DFT results

When Fe5CoRh2 (I4/mmm) ((001) biaxial strain, ε = -2.25%) is calculated with r²SCAN, the average volume per atom is 12.3 Å³/atom.
We ran r²SCAN on Y2AlSi (Amm2) and found that its average volume per atom is 23.5 Å³/atom.
When CoPt4Ni2Cu (P4mm) is calculated with r²SCAN, the average volume per atom is 13.3 Å³/atom.
We ran SevenNet-l3i5+D3(BJ) (machine-learned potential) on BST 50/50 (BaSrTi2O6) (Pmm2) and found that its average volume per atom is 12.5 Å³/atom.
When SrCoNiP2 (F222) (F222 ordered phase) is calculated with MACE-MPA-0 (machine-learned potential), the average volume per atom is 17.0 Å³/atom.
We ran LDA on ZrTi2NiSi4 (Pm) ((001) biaxial strain, ε = -1.2%) and found that its average volume per atom is 14.7 Å³/atom.
When Lu4ZrSn3O14 (R-3m) is calculated with GGA-PBEsol, the average volume per atom is 12.5 Å³/atom.
We ran PET-OMAD-S (machine-learned potential) on La5Ag4Sn (P4/mmm) (remark: doubtful: it relaxed to a cell whose proportions differ from the given one's by over 8%) and found that its average volume per atom is 26.9 Å³/atom.
When LuScTa2O8 (P2) is calculated with GGA-PBEsol, the average volume per atom is 12.0 Å³/atom.
We ran HSE on Cs3RbK2Sb2 (P3m1) and found that its average volume per atom is 50.4 Å³/atom.
When NbCoSi (F-43m) is calculated with SevenNet-l3i5 (machine-learned potential), the average volume per atom is 15.1 Å³/atom.
When Zr2SnS6 (P-3m1) (-3.6% biaxial strain in the (0001) plane) is calculated with rev-vdW-DF2, the average volume per atom is 21.4 Å³/atom.
We ran LDA on Sc3CuO (P4/mbm) and found that its average volume per atom is 15.1 Å³/atom.
We ran HSE on Ti4CoCu8Al3 (P4/mmm) (at a pressure of 12 GPa) (remark: doubtful: the cell isn't fully relaxed) and found that its average volume per atom is 12.7 Å³/atom.
When K2FeO2F4 (C2/m) is calculated with MACE-MPA-0 (machine-learned potential) (remark: doubtful: it relaxed to a cell whose proportions differ from the given one's by over 8%), the average volume per atom is 15.4 Å³/atom.
When Sr5CaCd4 (P4/mmm) ((001) biaxial strain, ε = -1%) is calculated with GGA-PBEsol, the average volume per atom is 33.9 Å³/atom.
When TiNb2Mo (Immm) is calculated with r²SCAN-L, the average volume per atom is 17.2 Å³/atom.
When PdTe5 (C2/m) is calculated with GGA-PBEsol, the average volume per atom is 27.5 Å³/atom.
We ran GGA-PBEsol on In2SbSe (R-3m) and found that its average volume per atom is 25.9 Å³/atom.
We ran LDA on KAsSeTe (R3m) and found that its average volume per atom is 28.0 Å³/atom.
When Hf4CAs (I41md) is calculated with r²SCAN+rVV10, the average volume per atom is 19.5 Å³/atom.
When Gd4BiSbO4 (P4/mmm) is calculated with GGA-PBEsol, the average volume per atom is 19.9 Å³/atom.
We ran LDA on HfTiNbGa (P4mm) and found that its average volume per atom is 16.8 Å³/atom.
We ran TM on CsAlAsH (P3m1) ((0001) biaxial strain, ε = +0.8%) and found that its average volume per atom is 24.3 Å³/atom.